Crystal & Symmetry & System & Method & Remark & Electron work function [eV] \\
\hline
ZrNiCuAl & F$\bar{4}$3m & (110) facet, 8.6 Å film & HSE12s & - & 3.9 \\
trititanium aluminide & P6$_3$/mmc & (10$\bar{1}$1) facet, 16.8 Å film & r2SCAN & - & 4.0 \\
Mg$_8$LaSb$_6$ & R$\bar{3}$ & (10$\bar{1}$1) facet, 13.3 Å film & WC & - & 3.7 \\
CaMgY$_2$ & P4/mmm & (110) facet, 5.3 Å film & r2SCAN & - & 3.1 \\
Ca$_4$Ir & I4$_1$/amd & (001) facet, 6.1 Å film & PBEsol & - & 3.0 \\
Hf$_2$RuAl$_3$ & P6$_3$/mmc & (10$\bar{1}$0) facet, 4.5 Å film & BEEF-vdW & - & 3.8 \\
HfPtPd$_2$ & I4/mmm & (100) facet, 5.9 Å film & r2SCAN+D3(BJ) & - & 4.3 \\
Bi$_5$Se$_8$ & F$\bar{4}$3m & (001) facet, 17.9 Å film & PBEsol & - & 5.3 \\
ZnIn2S4 & - & sheet & r2SCAN & doubtful & 6.8 \\
Fe$_2$AlB$_2$ & P4/mbm & (101) facet, 8.8 Å film & HISS & doubtful & 4.5 \\
NbNi$_3$ & P6$_3$/mmc & (0001) facet, 4.3 Å film & HSE03 & - & 4.8 \\
YPd$_2$ZnGa$_2$ & P$\bar{3}$m1 & (11$\bar{2}$0) facet, 8.5 Å film & HSE06 & - & 4.3 \\
HfNb$_6$Mo$_2$ & C2/m & (100) facet, 9.8 Å film & r2SCAN+SOC & - & 3.8 \\
SrLa$_2$Cu$_6$ & P6/mmm & (10$\bar{1}$0) facet, 12.8 Å film & AM05 & - & 2.9 \\
Hf3S2SeTe3 & - & neutral S vacancy in a sheet, 36-atom cell & PBEsol & doubtful & 4.5 \\
LaAuGaAl2 & Imm2 & (100) surface, 8.6 Å film & HSE03 & - & 4.1 \\
CaIr$_2$GaSi & - & (100) surface slab, about 8 Å thick (on the ordered crystal's own axes), with Eu for the outermost Ca & r2SCAN & - & 4.0 \\
NaOsO$_3$ & Pnma & (100) facet, 10.7 Å film & r2SCAN+rVV10 & - & 5.2 \\
Ba2Pt2Al & R-3m & (10-11) surface, 15.0 Å film & r2SCAN+D3(BJ) & doubtful: the cells may differ in a second way, such as a distortion that only some of them made, so their differences needn't come from the stated change & 2.8 \\
La2Mn2CGe2 & C2/m & (010) surface, 10.2 Å film & HISS & doubtful & 3.5 \\
Ta4Mo5 & I4/mmm & (110) surface, 20.3 Å film & PBEsol & - & 4.7 \\
V$_3$Cr$_2$Ru & P4/mmm & (101) facet, 11.0 Å film & GAM & - & 3.7 \\
NbRh2Al3 & P4/mmm & (110) surface, 6.2 Å film & rev-vdW-DF2 & - & 4.7 \\
Hf$_2$MnRh & - & (110) surface slab, about 9 Å thick, with Ir for the outermost Mn & LDA & - & 4.2 \\
Zr$_2$MoGe$_2$ & P4/mbm & (100) facet, 10.2 Å film & HISS+SOC & - & 4.0 \\
OsBiSe & P21/c & (100) surface, 12.0 Å film & optPBE-vdW & doubtful & 4.6 \\
CaPb & P4/mmm & (110) surface, 10.1 Å film & PBEsol & - & 3.0 \\
Ni2SnSb & Pmmn & (100) surface, 11.9 Å film & HISS+SOC & - & 4.8 \\
LiC6 & P6/mmm & (10-10) surface, 7.5 Å film & r2SCAN & - & 5.7 \\
Y$_3$PtIn$_3$Sn$_2$ & - & (10$\bar{1}$0) surface slab, about 13 Å thick (on the ordered crystal's own axes), with Ge for the outermost Sn & r2SCAN & - & 3.4 \\
Ta2Te3 & - & sheet & r2SCAN+SOC & - & 4.7 \\
TiPt$_4$ & - & (001) surface slab, about 14 Å thick (on the ordered crystal's own axes), with Ni for the outermost Pt & LDA & - & 4.1 \\